Computed values

PBE predicts that W<sub>3</sub>Ag (010) (Cmmm, #65) (4.4 Å thick film) has a density of states within about 0.2 eV of the Fermi energy of 1.040 states/eV per atom.
LDA gives CSi<sub>3</sub> (11-20) (P3m1, #156) (8.5 Å thick film) a density of states within about 0.2 eV of the Fermi energy of 0.156 states/eV per atom.
r²SCAN+rVV10 gives a sheet of TlGaSeTe (P-3m1) (3 layers) a density of states within about 0.2 eV of the Fermi energy of 0.090 states/eV per atom.
PBEsol gives Sn<sub>3</sub>PtTe<sub>8</sub> (10-10) (P-3m1, #164) (7.4 Å thick film) a density of states within about 0.2 eV of the Fermi energy of 0.383 states/eV per atom.
vdW-DF-C09 gives Cu<sub>2</sub>ZrP<sub>2</sub> (0001) (P-3m1, #164) (6.1 Å thick film) a density of states within about 0.2 eV of the Fermi energy of 0.174 states/eV per atom.
SCAN predicts that the (111) surface of Fe (Fm-3m) (17.7 Å film) (remark: doubtful) has a density of states within about 0.2 eV of the Fermi energy of 1.700 states/eV per atom.
revPBE gives the (100) surface of PdPtSi2 (Pmn21) (3.6 Å film) a density of states within about 0.2 eV of the Fermi energy of 0.625 states/eV per atom.
MS2 gives the (110) surface of Ta (Im-3m) (7.0 Å film) a density of states within about 0.2 eV of the Fermi energy of 1.262 states/eV per atom.
PBE gives TiTaCN (11-20) (R3m, #160) (7.7 Å thick film) a density of states within about 0.2 eV of the Fermi energy of 0.430 states/eV per atom.
LDA gives face-centered cubic indium metal a density of states within about 0.2 eV of the Fermi energy of 0.423 states/eV per atom and a Fermi-surface average of v<sub>F</sub> of 15.10 10⁵ m/s.
optB88-vdW gives the (001) surface of Pt2Ge3 (Pnma) (9.3 Å film) a density of states within about 0.2 eV of the Fermi energy of 0.338 states/eV per atom.
revPBE predicts that TaTiSi<sub>2</sub> (Cmmm, #65) has a density of states within about 0.2 eV of the Fermi energy of 0.539 states/eV per atom.
r2SCAN gives CaIn<sub>2</sub> (11-20) (P6<sub>3</sub>/mmc, #194) (9.7 Å thick film) (remark: doubtful) a density of states within about 0.2 eV of the Fermi energy of 0.530 states/eV per atom.
optB86b-vdW predicts that TaWGeSi<sub>3</sub> (Amm2, #38) has a density of states within about 0.2 eV of the Fermi energy of 0.246 states/eV per atom.
PBE predicts that WMo<sub>2</sub>Ge<sub>4</sub>Si<sub>2</sub> (001) (C2/m, #12) (6.2 Å thick film) has a density of states within about 0.2 eV of the Fermi energy of 0.680 states/eV per atom.
LDA predicts that WIrO<sub>4</sub> (010) (Cmmm, #65) (6.6 Å thick film) has a density of states within about 0.2 eV of the Fermi energy of 0.796 states/eV per atom.